Computed values

| Compound | Symmetry | Theory | Result | observed |
|---|---|---|---|---|
| P₄N₄Br₈ | I4̄ | r²SCAN+rVV10 | density 3.35 g/cm³; energy above competing phases 15 meV/atom; cohesive energy 3.22 eV/atom | P4N4Br8 (Pnma): density = 3.182 g/cm³ (293 K) |
| NbHSe₂ | P6₃/mmc | vdW-DF-cx | density 6.32 g/cm³; energy above competing phases -59 meV/atom | - |
| Gd₃CBr₃ | I4₁32 | r²SCAN+rVV10 | density 7.15 g/cm³; energy above competing phases 7 meV/atom; cohesive energy 5.09 eV/atom; states at Fermi level 0.31 per eV per atom | - |
| Ba₃Pb₂Bi₂O₁₂ | P4/mmm | r²SCAN | density 7.78 g/cm³; energy above competing phases 80 meV/atom; cohesive energy 4.30 eV/atom; states at Fermi level 0.14 per eV per atom | - |
| PbAuF₈ | P1 | r²SCAN | density 5.92 g/cm³; energy above competing phases 24 meV/atom; cohesive energy 2.84 eV/atom | - |
| Cs₂LiScI₆ | R3̄m | r²SCAN+rVV10 | density 4.52 g/cm³; energy above competing phases -3 meV/atom; cohesive energy 3.21 eV/atom | - |
| FeSn3 | Cmce | PBE | density 7.77 g/cm³; energy above competing phases 53 meV/atom; cohesive energy 3.55 eV/atom; states at Fermi level 0.63 per eV per atom | - |
| Zr₂NH | P3m1 | r²SCAN | density 6.54 g/cm³; energy above competing phases -49 meV/atom; cohesive energy 5.92 eV/atom; states at Fermi level 0.20 per eV per atom | - |
| KPdBi2 | P4/nmm | PBE | density 7.06 g/cm³; energy above competing phases 105 meV/atom; cohesive energy 2.65 eV/atom; states at Fermi level 0.54 per eV per atom | - |
| SnVF5 | Ima2 | r²SCAN+U | density 3.00 g/cm³; energy above competing phases 40 meV/atom | - |
| K₃TaMn₂P₄ | Cm | r²SCAN+rVV10 | density 3.53 g/cm³; energy above competing phases 136 meV/atom; cohesive energy 3.82 eV/atom | - |
| Co2BeSi2 | P-4c2 | r²SCAN | density 5.60 g/cm³; cohesive energy 4.75 eV/atom; states at Fermi level 0.076 per eV per atom | - |
| Ba₃Dy₂O₃(BO₃)₂ | P6₃/mmc | r²SCAN | density 5.89 g/cm³; energy above competing phases 157 meV/atom | - |
| EuAl3B | Pm-3m | r²SCAN | density 4.52 g/cm³; energy above competing phases 592 meV/atom; cohesive energy 3.62 eV/atom; states at Fermi level 0.49 per eV per atom | - |
| Mn₂GeO₅ | C2/c | r²SCAN+U+rVV10 | density 5.46 g/cm³; energy above competing phases 60 meV/atom | - |
| TiNiGe half-Heusler | - | r²SCAN | density 6.71 g/cm³; energy above competing phases -140 meV/atom; cohesive energy 5.15 eV/atom | TiNiGe (NiTiSi type, Pnma): density = 7.11 g/cm³ (293 K, X-ray density, X-ray diffraction) |
| CaFe₂S₄ | Cccm | r²SCAN | density 3.11 g/cm³; energy above competing phases 29 meV/atom; cohesive energy 4.38 eV/atom | - |
| La₂MgBe₂Si₂O₁₀ | P2₁/c | r²SCAN | density 4.66 g/cm³; energy above competing phases -24 meV/atom; cohesive energy 6.57 eV/atom | - |
| TiP₂O₆ | P2₁/c | r²SCAN+rVV10 | density 3.00 g/cm³; energy above competing phases 37 meV/atom; cohesive energy 5.85 eV/atom | - |
| Pb₂HgF₆ | P31c | PBEsol | density 8.97 g/cm³ | - |
| bismuth(III) fluoride | Pnma | r²SCAN+D4 | density 8.10 g/cm³; energy above competing phases -322 meV/atom | BiF3 (cubic, Fm-3m): density = 8.3 g/cm³ (298 K) |
| CsTlO₂ | P6₃/mmc | r²SCAN+rVV10 | density 8.54 g/cm³; energy above competing phases -17 meV/atom; cohesive energy 3.35 eV/atom | - |
| ScMn₆AlGe₅ | P6̄m2 | r²SCAN | density 6.83 g/cm³; energy above competing phases 22 meV/atom; cohesive energy 3.86 eV/atom; states at Fermi level 0.37 per eV per atom | - |
| CuNi(SeO₃)₂ | P2₁/c | r²SCAN+U | density 5.56 g/cm³ | - |
| caesium lead fluoride | R3c | PBE | density 5.66 g/cm³; energy above competing phases -39 meV/atom; cohesive energy 3.94 eV/atom | CsPbF3 (Pm-3m): density = 6 g/cm³ |
| Y2Mg2N3Cl | R-3m | r²SCAN | density 4.36 g/cm³; energy above competing phases 22 meV/atom; cohesive energy 5.07 eV/atom | - |
| norsethite-type barium manganese carbonate | R3̄m | r²SCAN+U | density 4.03 g/cm³; energy above competing phases 18 meV/atom | - |
| NiTeO₄ | P2₁/c | r²SCAN+U+rVV10 | density 6.35 g/cm³; energy above competing phases -54 meV/atom | - |
| Ni2Ir3Cu5 | P-4 | PBE | density 13.30 g/cm³; energy above competing phases 52 meV/atom; cohesive energy 4.86 eV/atom; states at Fermi level 0.97 per eV per atom | - |
| ReO3-type titanous fluoride | - | r²SCAN | density 2.91 g/cm³; cohesive energy 5.47 eV/atom; states at Fermi level 0.53 per eV per atom | TiF3 (R-3c): density = 2.98 g/cm³, cohesive energy = 5.36 eV per atom (heats of formation) |
| V₅O₆ | P1̄ | r²SCAN+U | density 5.14 g/cm³ | - |
| U₇N₆Te₄ | I4/mmm | PBE | density 11.02 g/cm³; energy above competing phases 19 meV/atom; cohesive energy 6.22 eV/atom; states at Fermi level 1.44 per eV per atom | - |